{"formula": "ZrO2 (polar orthorhombic, Pca2_1) co-doped with La on 6.25% and Ti on 3.12% of cation sites, with charge-compensating vacancies on 1.56% of the O sublattice", "case": "stress-free, one quasi-random Zr29La2TiO63 cell, lowest unconstrained path found for polarization reversal in 32 formula units", "xc": "HSE06 on r2SCAN+rVV10 geometries", "theoretical VBM–CBM gap (at the transition state) [eV]": 4.64}
{"formula": "the gas-phase abstraction TaI5 + H → TaI4 + HI", "xc": "ωB97M-V//ωB97X-D3(BJ)", "κ_Eck at 100 °C for the highest-lying TS": 1.1, "κ_Eck at 200 °C for the highest-lying TS": 1, "κ_Eck at 300 °C for the highest-lying TS": 1, "κ_Eck at 400 °C for the highest-lying TS": 1}
{"formula": "potassium adatom on a single layer of InSe in vacuum, with no substrate", "xc": "dielectric-dependent range-separated hybrid r2SCAN", "thermodynamically stable charge state with the Fermi level at mid-gap [e]": 1, "most positive thermodynamically stable charge [e]": 1, "most negative stable charge state [e]": 0.00}
{"formula": "IGZO", "sg": "P2/m", "case": "iron incorporated on the gallium sublattice, Ga and Zn ordered in rows, charge +1, spin 2, about Cs symmetry, nucleus: Ga with 5 O at 1.87 to 2.15 Å, 3.32 Å from the atom with the most spin, mean of 2 alike", "xc": "PBEsol on HSE06 geometries", "remark": "the sign means little, as η is near 1", "⁶⁹Ga quadrupole coupling constant [MHz]": -7.39}
{"formula": "Sn substituting for one Al atom at a depth of 2.1 Å in Al/Ni-terminated NiAl(110)", "xc": "rev-vdW-DF2", "z(Sn) − z(top atoms of clean surface) [Å]": -2.07, "distance of Sn from the ideal lattice position [Å]": 0.05, "closest tin–nickel contact distance [Å]": 2.52, "closest tin–aluminum contact distance [Å]": 2.93, "Bader charge on Sn [e]": 0.17, "largest host-lattice atomic displacement u_max [Å]": 0.16}
{"formula": "bare copper(111)", "case": "reaction Ru(tmm)(CO)3 → Ru(tmm)(CO)2* + CO* (Ru(tmm)(CO)3 = tricarbonyl(trimethylenemethane)ruthenium) at a full inhibitor layer of pyridine (bound by pyridine → C5H4N* + ½ H2; 4.7 per nm²), less one molecule per cell,, 1.48 nm² cell, gas at 10 Pa", "xc": "transition-state theory on optB88-vdW//r2SCAN+rVV10", "remark": "not checked against measurements; an unconfirmed saddle; the inhibitors move aside, over an unknown barrier; with estimated vibrations", "Arrhenius activation energy of the reaction from the adsorbed state at 250 °C [eV]": 2.08, "log k (base 10, k in s⁻¹) for the surface reaction from the adsorbed state at 250 °C": -7.0, "log10 of the backward rate constant (s⁻¹) at 250 °C": 10.3, "log10 of the forward rate per site in s⁻¹ at 250 °C, ignoring the reverse reaction": -14.3}
{"formula": "AlBr2I_ad → AlBr2_ad + I_ad on Al-terminated γ-TiAl (110)", "xc": "r2SCAN+rVV10//rev-vdW-DF2", "remark": "the same calculation in rev-vdW-DF2 missed its lab check; the saddle is mainly another motion than the bond's breaking; the slab's lower magnetic state isn't used", "E_TS − E_IS, with the adsorbed reactant as initial state [eV]": 0.08, "E_a,app (from the gas-phase reactant) [eV]": -2.23}
{"formula": "β-Si3N4", "sg": "P63/m", "case": "N on Si's site, net spin 1 μB at charge 0 and 0 μB at charge -1, in a metastable form at charge -1", "xc": "r2SCAN meta-GGA", "remark": "such energies were too low in their lab check", "vertical emission energy for radiative electron capture at charge state 0 [eV]": 2.47, "vertical absorption energy for exciting an electron from the defect at charge -1 to the conduction band [eV]": 3.86, "vertical emission energy for radiative hole capture at charge state -1 [eV]": 1.13, "E_opt (vertical), hole photoionization to the valence band from charge 0 [eV]": 2.52}
{"formula": "amorphous In-Ga-Zn oxide (In:Ga:Zn = 1:1:4)", "case": "O atom (bonded to 1 In, 1 Ga and 1 Zn; 2.82 Å from the defect) at an O vacancy holding two H (charge 0; as two H on metals; the missing O was bonded to 2 Ga and 1 Zn; nearest metals Zn at 1.9 Å, Ga at 1.9 Å, Ga at 2.1 Å, Ga at 3.0 Å and Ga at 3.1 Å)", "xc": "r2SCAN meta-GGA", "remark": "not checked against measurements; a learned potential made the glass; includes a lasting rearrangement of the glass; with the core hole its sign may differ", "initial-state ΔBE(O 1s) vs. the O mean in the defect-free film [eV]": -0.16, "initial-state O 1s core-level shift (CLS) from the same atom's binding energy in the pristine structure [eV]": -0.13}
{"formula": "a free-standing (001) film of 6 cation layers cut from θ (C2/m) Al2O3", "case": "indexed on a 11.8 × 2.9 × 5.6 Å cell, at +2% biaxial strain, bare", "xc": "r2SCAN+rVV10", "remark": "the same calculation in HSE06 missed its lab check; the k-mesh can miss a band edge", "ionisation energy from the bulk band edge (mean of both faces) [eV]": 9.72}
{"formula": "reaction Rh(cod)(Cp)* → Rh(cod)* + (Cp)* on Rh(111) precovered with 10.2 H per nm²", "case": "1.57 nm² cell, cod: 1,5-cyclooctadiene", "xc": "rev-vdW-DF2", "remark": "this method missed its lab check on clean surfaces' barriers; the clean surface's value is doubtful; the saddle is mainly another motion than the bond's breaking", "change in apparent activation energy relative to the clean surface, both measured from the gas phase [eV]": 0.45}
{"formula": "a free-standing (-101) film of 10 cation layers cut from monoclinic (P21/c) ZrO2", "case": "bare", "xc": "r2SCAN+rVV10", "remark": "not checked against measurements", "interlayer spacing between cation layers 1 and 2 (numbered from the surface, averaged over both faces) [Å]": 1.738, "interlayer spacing between cation layers 2 and 3 (numbered from the surface, averaged over both faces) [Å]": 1.863, "interlayer spacing between cation layers 3 and 4 (numbered from the surface, averaged over both faces) [Å]": 2.014, "interlayer spacing between cation layers 4 and 5 (numbered from the surface, averaged over both faces) [Å]": 1.949, "interlayer spacing between cation layers 5 and 6 (numbered from the surface, averaged over both faces) [Å]": 1.966}
{"formula": "[Hf(C4H3O6)(OH)(H2O)4]⁰(aq)", "case": "square antiprismatic, singlet, ligand bound by 1 alcohol O and 2 carboxyl O, protonated at alcohol O; ligand, in any protonation state: L-tartrate", "xc": "B3LYP-D4/C-PCM with 12 explicit outer waters", "mean bond length from Hf to the ligand's alcohol O [Å]": 2.104, "Hf–O(ligand carboxyl) bond distance (mean) [Å]": 2.215, "average Hf–O distance to the hydroxo ligands [Å]": 2.135, "average Hf–OH₂ bond length [Å]": 2.288, "number of hydrogen bonds accepted from the solute by outer-shell water molecules": 6, "number of HOH···solute hydrogen bonds from the outer waters": 7}
{"formula": "silicon", "case": "arsenic–vacancy pair, in its lowest form at each charge", "xc": "HSE06 hybrid DFT", "remark": "the spin is unsure", "(0/1-) charge transition level above the VBM [eV]": 0.80, "rate of change with pressure of E_T − E_V for the (0/-1) level [meV/GPa]": -46, "rate of change with pressure of E_C − E_T for the (0/-1) level [meV/GPa]": 28}
{"formula": "*CH3F → *CH3 + *F on NbSi2(10-12) (Si-terminated)", "xc": "harmonic transition-state theory on rev-vdW-DF2", "remark": "this method missed its lab check on barriers; a structure isn't fully relaxed", "log10 k_f(200 °C) in s⁻¹": 5.9, "log10 k_f(300 °C) in s⁻¹": 7.2, "log10 k_f(400 °C) in s⁻¹": 8.2, "common logarithm of the rate constant of the back reaction in s⁻¹ per site, at 300 °C and unit coverages": -11.3, "log10 of the fraction of gas-phase collisions with the surface that lead to reaction at 300 °C": -5.9}
{"formula": "amorphous HfSiO4", "case": "one triplet O2 molecule, at one cell's lowest site, centred 3.04 Å from the nearest atom of the undisturbed glass, closest contact O to O 2.94 Å, at rest", "xc": "r2SCAN+rVV10", "remark": "a learned potential made the glass; the search can miss sites where the gas takes an electron or reacts", "net Bader charge on the molecule [e]": -0.02, "molecular spin moment ratio μ_mol/μ_free": 0.99, "intramolecular bond length [Å]": 1.224, "max. atomic displ. (host atoms) [Å]": 0.03, "energy cost of deforming the glass [eV]": 0.00}